{"compound": "the gas-phase dissociation CF2 → CF + F", "method": "PBE0-D3(BJ)//ωB97X-D3(BJ)", "remark": "not checked against measurements", "BDE(0 K) [eV]": 5.24}
{"compound": "In-Ga-Zn oxide (amorphous, 4:1:1 metal atomic ratio)", "system": "O atom (of a hydroxyl; neighbours Zn at 2.08 Å (which has 4 O), In at 2.17 Å (5 O), In at 2.31 Å (5 O); H at 1.009 Å; 1.01 Å from the defect) at interstitial H (charge +1; as a hydroxyl; nearest metals Zn at 2.4 Å, In at 2.5 Å, In at 2.6 Å, In at 2.7 Å and In at 2.7 Å), 1 eV broadening, energy scale calibrated to ZnO's measured peak", "method": "LAK with a full core hole on r²SCAN geometries", "remark": "not checked against measurements; a learned potential made the glass", "maximum cross-section σ_max of the 1st of 3 O K-edge absorption peaks [Mb]": 0.59, "O K-edge XAS intensity at the top of peak 2 of 3 (as a cross section) [Mb]": 1.48, "O K-edge XAS peak height (absolute cross section, 3rd of 3 peaks) [Mb]": 0.39}
{"compound": "pre-abstraction complex for Al(CH3)2Cl + SiH3 → Al(CH3)2 + SiH3Cl (gas phase)", "system": "doublet", "method": "ωB97X-D3(BJ)", "Al-Cl internuclear distance for the bond broken in going from reactants to products [Å]": 2.14, "Al-Cl Mayer bond order (bond broken by the reaction)": 1.04, "d(Si–Cl) for the bond formed by the reaction [Å]": 3.34, "Mayer bond order (MBO) of the Si–Cl bond created during the reaction": 0.08}
{"compound": "Ge", "system": "point defect Hf_Ge, at the measured lattice, charge 0, atom: Ge with 3 Ge at 2.44 Å and 1 Hf at 2.60 Å, 2.6 Å from the defect", "method": "PBEsol ΔSCF on r²SCAN geometries", "remark": "such values missed their lab check; one k-point can split like atoms by about 0.3 eV", "change in germanium 2p binding energy from its perfect-crystal value [eV]": -0.49}
{"compound": "the aqueous oxidation of the Ge-Si bond of GeH(SiH3)F-SiH3 (a cluster model of SiGe) by peracetic acid", "system": "3 further explicit waters, etchant at 1 mol/L, multistep oxidation", "method": "PBE0-D3(BJ)/SMD//B3LYP-D4", "remark": "this method missed its lab check", "Gibbs free energy of association of the separated reactants into the reactant complex at 25 °C [kJ mol⁻¹]": 22.5, "Gibbs energy change at 25 °C on going from the separated reactants to transition state 1 (Si-O formation accompanied by 3 H transfers) [kJ mol⁻¹]": 67.9, "Gibbs free energy of the intermediate (bond intact) relative to the separated reactants at 25 °C [kJ mol⁻¹]": 70.2, "Gibbs energy of the second transition state relative to the separated reactants (Ge-O forms, Ge-Si breaks, O-O breaks and H transfer, 25 °C) [kJ/mol]": 75.5, "relative free energy of the product complex (PC) at 25 °C, with the sum of the isolated reactants set to zero [kJ mol⁻¹]": -413.0}
{"compound": "Si–N bond cleavage by aqueous H2F3⁻ in the silicon nitride cluster model Si(NH2)2(OH)-NHSiH3", "system": "3 further explicit waters, etchant at 1 mol/L, associative path", "method": "PBE0-D3(BJ)/SMD//B3LYP-D4", "remark": "this method missed its lab check; the change with temperature is unreliable; probably overstates the barrier, as another protonated group would leave first; ωB97M-V's Si-N barriers are far below those from measured etch rates", "log₁₀(k_TST/s⁻¹) per bond (80 °C, [etchant] = 1 M)": 6.1}
{"compound": "the aqueous equilibrium [Ru(H2O)6]³⁺ + C3H3NS ⇌ [Ru(C3H3NS)(H2O)5]³⁺ + H2O", "system": "ligand, in any protonation state: thiazole", "method": "LC-ωPBE-D3(BJ)/SMD//B3LYP-D4 with no outer waters", "remark": "the same calculation in ωB97M-V/SMD missed its lab check; the method's mean absolute error on like measurements is 8.8 log units", "common logarithm of the equilibrium binding constant at 25 °C": 8.5}
{"compound": "clean Si(001)-(2×1) with a top layer of Ge", "system": "reaction C (second layer) + Ge (top layer) → C (top layer) + Ge (second layer) (direct exchange between the top two layers; the two bonded atoms swap places directly, with no adatom or vacancy to help), 2.36 nm² cell", "method": "RPBE//r²SCAN+rVV10", "remark": "not checked against measurements", "barrier height [eV]": 2.23, "activation energy for the back reaction [eV]": 1.94}
{"compound": "Rh at an Zr site in a-Ru50Zr50", "system": "mean over sites", "method": "RPBE on r²SCAN geometries", "remark": "not checked against measurements; a learned potential made the glass; some hops end in hardly any well; only 1 site gave a value; sites were chosen for an easy hop of the host's atom", "Em into a neighbouring V_Zr [eV]": 0.40}
{"compound": "Cl_i defect in amorphous In-Ga-Zn oxide, cation ratio In:Ga:Zn = 5:1:3", "system": "at a site where it rests at charge -1 as a chloride ion, with Cl bonded to Zn at 2.25 Å, In at 2.64 Å, Zn at 2.66 Å, Fermi level at the conduction band minimum, against ½Cl2", "method": "HSE06 (relaxed in HSE06)", "remark": "a learned potential made the glass; not checked against measurements; one site in one model", "E^f (q = -1) [eV]": 0.20}
{"compound": "NiAl", "space_group": "Pm-3m", "system": "under a constant hydrostatic pressure of 8 GPa, in tension along [100], other stresses relaxed, stress and strain counted from the hydrostatic state", "method": "DFT (r2SCAN)", "remark": "past the first instability in r2SCAN", "strain perpendicular to both the pulling direction and [010] at 55% axial extension [%]": -12.0, "strain perpendicular to both the pulling direction and [010] at 57.5% axial extension [%]": -12.1, "strain perpendicular to both the pulling direction and [010] at 60% axial extension [%]": -12.2, "strain perpendicular to both the pulling direction and [010] at 62.5% axial extension [%]": -12.3, "strain perpendicular to both the pulling direction and [010] at 65% axial extension [%]": -12.4, "strain perpendicular to both the pulling direction and [010] at 67.5% axial extension [%]": -12.6}
{"compound": "gas-phase reaction SeH(CF3) → Se + CHF3", "method": "r²SCAN-D4//ωB97M-V", "remark": "not checked against measurements; the products need a change of spin", "single-step enthalpy barrier at 298 K [kJ mol⁻¹]": 256.3}
{"compound": "reaction Ru(Me-amd)2(CO)* → Ru(Me-amd)2* + CO* on Ru(0001)", "system": "Me-amd: N,N'-dimethylacetamidinate", "method": "RPBE//rev-vdW-DF2", "remark": "an earlier saddle may be higher", "activation energy from the adsorbed reactant [eV]": 0.03}
{"compound": "two-atom system of uncharged Nb and Pd in free space", "system": "lowest electronic state found, head-on collision, by centre-of-mass energy", "method": "scalar-relativistic PBE0", "remark": "not checked against measurements", "classical turning point at 1000 eV [Å]": 0.684, "classical turning point at 3000 eV [Å]": 0.4842}
{"compound": "alpha-quartz SiO2", "space_group": "P3221", "system": "Zn on Si's site, net spin 2 μB at charge +2 and 1 μB at charge +1", "method": "DFT (r2SCAN)", "remark": "it has rearranged away from the named sites; the same atoms are lower as another defect; the spin is unsure; the carrier changes its orbital on the way; one charge would lose its carrier to a band; from an extrapolated curve; such barriers missed their lab check, and real ones can be far lower", "classical hole capture barrier at charge +1 from the configuration coordinate diagram [eV]": 0.74, "nonradiative hole capture barrier in the Marcus approximation, charge state +1 before capture [eV]": 0.72}
{"compound": "a-Ta2O5 with a surface OH coverage of 4.7 per nm²", "system": "reaction C4H10O3P* + H2O → BuPO3H2 + OH* at a full inhibitor layer of butylphosphonic acid (bound by BuPO3H2 + OH* → PC4H10O3* + H2O; 4.7 per nm²), 1.27 nm² cell", "method": "ωB97M-V//r²SCAN+rVV10", "remark": "r2SCAN+rVV10 missed its lab check on layers' densities and losses; one patch of a glass that a learned potential made; the reference surface relaxed to a lower form; the slab has a lower form", "reaction energy from the separated reactants to the adsorbed products [eV]": -0.39, "overall reaction energy, separated reactants to separated products [eV]": 1.64, "energy required to desorb the gaseous product [eV]": 2.03}